Relaxed structures from a DFT study of the reaction Cu(hfac)(cod)* → Cu(hfac)* + cod* on Al-terminated θ-CuAl2(001) precovered with 1.6 hfac per nm²

They can include metastable forms and reference structures, such as a clean host or a free molecule. Learned potentials proposed many of the starting structures, and made any amorphous part.

A slab (Al80C15Cu30F18H3O6), relaxed in rev-vdW-DF2 with the first 60 atoms held:
152
Lattice="13.5152 0 0 0 13.5152 0 0 0 27.5" pbc="T T F"
Al 2.275 0.068 6
Al 5.474 0.428 6
Al 13.447 2.275 6
Al 3.131 2.635 6
Al 7.681 2.771 6
Al 10.88 3.131 6
Al 5.338 4.978 6
Al 8.537 5.338 6
Al 13.087 5.474 6
Al 2.771 5.834 6
Al 10.744 7.681 6
Al 0.428 8.041 6
Al 4.978 8.177 6
Al 8.177 8.537 6
Al 2.635 10.384 6
Al 5.834 10.744 6
Al 10.384 10.88 6
Al 0.068 11.24 6
Al 8.041 13.087 6
Al 11.24 13.447 6
Cu 0 0 7.218
Cu 9.461 1.352 7.218
Cu 5.406 2.703 7.218
Cu 1.352 4.055 7.218
Cu 10.812 5.406 7.218
Cu 6.758 6.758 7.218
Cu 2.703 8.109 7.218
Cu 12.164 9.461 7.218
Cu 8.109 10.812 7.218
Cu 4.055 12.164 7.218
Al 3.987 0.924 8.435
Al 7.186 1.284 8.435
Al 11.736 1.419 8.435
Al 1.419 1.779 8.435
Al 9.393 3.627 8.435
Al 12.591 3.987 8.435
Al 3.627 4.122 8.435
Al 6.826 4.482 8.435
Al 1.284 6.33 8.435
Al 4.482 6.69 8.435
Al 9.033 6.826 8.435
Al 12.232 7.186 8.435
Al 6.69 9.033 8.435
Al 9.889 9.393 8.435
Al 0.924 9.529 8.435
Al 4.122 9.889 8.435
Al 12.096 11.736 8.435
Al 1.779 12.096 8.435
Al 6.33 12.232 8.435
Al 9.529 12.591 8.435
Cu 0 0 9.653
Cu 9.461 1.352 9.653
Cu 5.406 2.703 9.653
Cu 1.352 4.055 9.653
Cu 10.812 5.406 9.653
Cu 6.758 6.758 9.653
Cu 2.703 8.109 9.653
Cu 12.164 9.461 9.653
Cu 8.109 10.812 9.653
Cu 4.055 12.164 9.653
Al 3.119 2.614 10.784
Al 7.677 2.782 10.787
Al 10.951 3.097 10.794
Al 5.244 4.971 10.797
Al 8.553 5.294 10.771
Al 10.771 7.667 10.783
Al 4.977 8.214 10.759
Al 8.215 8.524 10.779
Al 2.604 10.418 10.818
Al 10.431 10.982 10.784
Al 7.912 13.116 10.752
Al 2.265 0.071 10.901
Al 13.116 5.507 10.945
Al 2.666 5.857 10.919
Al 0.447 8.07 10.896
Al 5.79 10.765 10.856
Al 0.055 11.226 10.864
Al 11.309 0.048 10.988
Al 5.366 0.441 10.956
Al 13.513 2.232 10.951
Cu 0.048 13.424 12.038
Cu 9.437 1.341 12.115
Cu 5.423 2.665 12.146
Cu 10.846 5.376 12.123
Cu 6.761 6.716 12.079
Cu 2.783 8.17 12.14
Cu 12.154 9.454 12.123
Cu 8.082 10.827 12.15
Cu 3.986 12.23 12.146
Cu 1.32 4.078 12.2
Al 6.534 8.961 12.95
Al 6.924 4.46 13.019
Al 4.528 6.563 13.049
Al 9.803 9.301 12.982
Al 9.563 12.588 12.965
Al 7.224 1.226 13.071
Al 9.413 3.599 13.095
Al 12.481 3.807 13.145
Al 8.975 6.742 13.099
Al 3.62 4.012 13.162
Al 1.594 1.759 13.318
Al 3.985 10.048 13.295
Al 6.215 11.894 13.32
Al 11.648 7.33 13.368
Al 0.927 9.36 13.356
Al 4.108 0.934 13.524
Al 12.487 11.501 13.454
Al 1.769 12.218 13.544
Al 1.798 6.404 13.598
Al 12.255 1.261 13.805
O 10.848 12.191 14.174
O 6.616 13.423 14.304
O 0.647 7.716 14.361
O 0.451 1.145 14.678
O 5.272 10.961 14.662
C 12.919 7.235 14.982
C 11.636 13.206 14.976
C 5.459 0.397 15.125
C 0.739 13.294 15.122
F 6.924 2.293 15.216
O 1.904 5.513 15.167
C 12.964 12.483 15.192
C 13.081 5.876 15.587
F 12.424 9.472 15.718
C 0.747 5.227 15.755
C 4.922 11.557 15.845
F 9.514 0.33 15.854
C 6.007 1.548 15.964
H 12.214 5.503 16.136
C 12.563 8.175 16.134
H 12.957 11.812 16.064
C 4.978 12.875 16.072
C 10.795 13.478 16.202
F 1.769 3.173 16.349
F 2.526 0.643 16.448
F 5.037 2.394 16.354
F 3.455 9.783 16.369
C 1.392 13.401 16.48
F 11.38 7.812 16.689
C 0.854 4.082 16.75
F 11.318 0.982 16.921
F 13.19 3.445 16.936
C 4.497 10.534 16.864
F 1.746 12.162 16.927
F 10.665 12.412 17.032
F 6.689 1.175 17.065
F 13.495 8.196 17.112
F 5.501 9.655 17.117
H 4.659 13.22 17.055
F 0.598 0.434 17.432
F 1.26 4.549 17.958
F 4.107 11.072 18.027
